Calculated properties

RPBE predicts that Ti2O3 (R3m) has a net moment of 0.16 μB per atom.